With r2SCAN on HSE06 geometries, we obtain for interstitial Ru in 4H-SiC (P63mc) (4H polytype, charge +1, spin 1/2, about Cs symmetry, nucleus: C with 4 Si at 1.84 to 2.02 Å and 1 Ru at 2.21 Å, 2.21 Å from the atom with the most spin) (remark: in a test radical the isotropic part was over 25% off the all-electron value) a ¹³C isotropic hyperfine parameter a_iso of 16.1 MHz and an anisotropic ¹³C HFC A_aniso (A∥ = A_iso + 2A_aniso) of 3.22 MHz. Calculations on Sb_C in cubic C (Fd-3m) (charge 0, spin 1/2, about C3v symmetry, nucleus: C with 4 C at 1.52 to 1.57 Å, 2.58 Å from the atom with the most spin, mean of 3 alike) with DD-PBE0 on HSE06 geometries (remark: the cell is far too small for this state) yield a ¹³C isotropic hyperfine parameter a_iso of 36.3 MHz, an anisotropic ¹³C HFC A_aniso (A∥ = A_iso + 2A_aniso) of -0.16 MHz and a local spin population from Voronoi analysis of 0.017 electrons.